Calculated properties

- GaZn2Ti3(100) slab (Cmmm), 4.0 Å film: LDA density of states within about 0.2 eV of the Fermi level 2.102 states/eV per atom
- Ta3Cu2Al3 (P3m1), (11-20) surface, 4.4 Å film: PBEsol density of states within about 0.2 eV of the Fermi level 0.746 states/eV per atom
- Sc2CuGa3 (P3m1), (11-20) surface, 6.3 Å film: HISS density of states within about 0.2 eV of the Fermi level 0.484 states/eV per atom
- Fe2Co2Pd, (101) film, about 11 Å thick (on the ordered crystal's own axes), with Mn for the outermost Co: PBEsol density of states within about 0.2 eV of the Fermi level 0.785 states/eV per atom, spin polarisation near the Fermi level -45.25 %, largest spin moment on one atom 3.836 μB
- NiNb2Ge2 (C2/m): r²SCAN density of states within about 0.2 eV of the Fermi level 0.267 states/eV per atom
- Ni4PdFe(100) slab (C2/m), 11.3 Å film: HSEsol density of states within about 0.2 eV of the Fermi level 0.295 states/eV per atom, spin polarisation near the Fermi level -21.99 %, largest spin moment on one atom 3.491 μB
- Al3Mn4Ta (P4/mmm): SOGGA density of states within about 0.2 eV of the Fermi level 0.904 states/eV per atom, spin polarisation near the Fermi level -50.18 %, largest spin moment on one atom 2.684 μB
- Al4NiSc(110) slab (P2_1/m), 11.4 Å film: AM05 density of states within about 0.2 eV of the Fermi level 0.463 states/eV per atom
- Cu2Ti3Hf(110) slab (P4mm), 8.4 Å film: HISS density of states within about 0.2 eV of the Fermi level 0.712 states/eV per atom
- Sc5SiS4(110) slab (I4/m), 11.6 Å film: LDA density of states within about 0.2 eV of the Fermi level 0.517 states/eV per atom
- IrRu2Sc3(10-10) slab (P-3m1), 7.8 Å film: MS-PBEl density of states within about 0.2 eV of the Fermi level 0.604 states/eV per atom
- AgAuMg2 (Fm-3m): PBEsol density of states within about 0.2 eV of the Fermi level 0.270 states/eV per atom, mean Fermi velocity 12.63 10⁵ m/s